Calculated properties

Q: What does DFT-LDA give for the (11-20) surface of Hf4AlC2Se (space group P-6m2) (5.0 Å film)?
A: The near-Fermi-level density of states (DOS, window half-width ≈ 0.2 eV) is 0.612 states/eV per atom.

Q: What does r2SCAN meta-GGA give for the (001) face of florenskyite (TiFeP) (10.1 Å film) (remark: doubtful)?
A: The near-Fermi-level density of states (DOS, window half-width ≈ 0.2 eV) is 0.550 states/eV per atom, the spin polarization near the Fermi level is -5.94 % and the largest on-site spin moment is 2.616 μB.

Q: What does HSE06 hybrid DFT give for WCr (space group Pm-3m)?
A: The near-Fermi-level density of states (DOS, window half-width ≈ 0.2 eV) is 0.255 states/eV per atom and the average v_F is 6.058 10⁵ m/s.

Task: estimate the BEEF-vdW result for the (010) TaRuSi surface (space group Pnma) (5.8 Å film).
Answer: near-Fermi-level density of states (DOS, window half-width ≈ 0.2 eV) 0.960 states/eV per atom

Task: estimate the DFT (PBEsol) result for the (001) CoNi2 surface (space group I4_1/amd) (5.2 Å film).
Answer: near-Fermi-level density of states (DOS, window half-width ≈ 0.2 eV) 1.668 states/eV per atom and largest on-site spin moment 1.924 μB

Task: estimate the vdW-DF2 result for Ba3Pd2Cu2 (space group C2/m).
Answer: near-Fermi-level density of states (DOS, window half-width ≈ 0.2 eV) 0.389 states/eV per atom

Task: estimate the DFT (PBEsol) result for the (11-20) Mo4GaGeC2 surface (space group P-6m2) (4.6 Å film).
Answer: near-Fermi-level density of states (DOS, window half-width ≈ 0.2 eV) 0.719 states/eV per atom

Task: estimate the HSE06 hybrid DFT result for the (110) surface of Hf2NiC (space group Cmcm) (13.1 Å film).
Answer: near-Fermi-level density of states (DOS, window half-width ≈ 0.2 eV) 0.397 states/eV per atom

Q: What does r2SCAN-L give for the (001) Ti2Rh surface (space group I4/mmm) (14.5 Å film)?
A: The near-Fermi-level density of states (DOS, window half-width ≈ 0.2 eV) is 1.197 states/eV per atom.

Task: estimate the HSE06 hybrid DFT result for the (0001) surface of TaW2Mo2 (space group R-3m) (9.1 Å film).
Answer: near-Fermi-level density of states (DOS, window half-width ≈ 0.2 eV) 0.573 states/eV per atom

Task: estimate the HISS result for the (110) MgIr2In surface (space group Fm-3m) (11.1 Å film) (remark: doubtful).
Answer: near-Fermi-level density of states (DOS, window half-width ≈ 0.2 eV) 0.240 states/eV per atom

Q: What does BEEF-vdW give for SrZnGa2 (space group Cmcm)?
A: The near-Fermi-level density of states (DOS, window half-width ≈ 0.2 eV) is 0.364 states/eV per atom.

Q: What does r2SCAN meta-GGA give for the (11-20) TiAlN2 surface (space group R-3m) (5.8 Å film)?
A: The near-Fermi-level density of states (DOS, window half-width ≈ 0.2 eV) is 0.395 states/eV per atom.

Task: estimate the HSE12s result for the (11-20) surface of Zr4SnPN2 (space group P-6m2) (6.7 Å film).
Answer: near-Fermi-level density of states (DOS, window half-width ≈ 0.2 eV) 0.476 states/eV per atom

Q: What does AM05 give for the (100) Sc2Zn2Al surface (space group P4/mbm) (6.7 Å film) (remark: doubtful)?
A: The near-Fermi-level density of states (DOS, window half-width ≈ 0.2 eV) is 0.983 states/eV per atom.

Task: estimate the DFT (PBEsol) result for Hf2NiAg3 (space group P4mm).
Answer: near-Fermi-level density of states (DOS, window half-width ≈ 0.2 eV) 0.438 states/eV per atom, spin polarization near the Fermi level 0.94 %, G_H 44.33 GPa, E_VRH 120.8 GPa, C11 167.1 GPa and C12 149.7 GPa

Q: What does DFT (PBEsol) give for the (10-10) surface of BaNiGa2 (space group R-3m) (6.0 Å film) (remark: doubtful)?
A: The near-Fermi-level density of states (DOS, window half-width ≈ 0.2 eV) is 0.794 states/eV per atom.

Q: What does optB86b-vdW give for the (110) Sr2CaAu surface (space group Pnma) (9.4 Å film)?
A: The near-Fermi-level density of states (DOS, window half-width ≈ 0.2 eV) is 0.904 states/eV per atom.

Task: estimate the TM result for the (110) surface of IrRhZnSn (space group F-43m) (6.6 Å film).
Answer: near-Fermi-level density of states (DOS, window half-width ≈ 0.2 eV) 0.614 states/eV per atom

Task: estimate the r2SCAN+rVV10 result for the (11-20) TaCrAlC surface (space group P-6m2) (7.4 Å film).
Answer: near-Fermi-level density of states (DOS, window half-width ≈ 0.2 eV) 0.392 states/eV per atom, spin polarization near the Fermi level 32.33 % and largest on-site spin moment 2.722 μB

Task: estimate the WC result for TaVCrC2 (space group R3m).
Answer: near-Fermi-level density of states (DOS, window half-width ≈ 0.2 eV) 0.694 states/eV per atom

Q: What does DFT (PBEsol) give for a (100) slab of W3MoC4 (about 7 Å thick ({11-20} on the underlying hexagonal axes)) (remark: doubtful)?
A: The near-Fermi-level density of states (DOS, window half-width ≈ 0.2 eV) is 0.375 states/eV per atom.

Task: estimate the HISS+SOC result for Co2ZrGe2 (space group I4/mmm).
Answer: near-Fermi-level density of states (DOS, window half-width ≈ 0.2 eV) 0.315 states/eV per atom

Task: estimate the vdW-DF3-opt2 result for Nb3S4 (space group P-3m1).
Answer: near-Fermi-level density of states (DOS, window half-width ≈ 0.2 eV) 0.330 states/eV per atom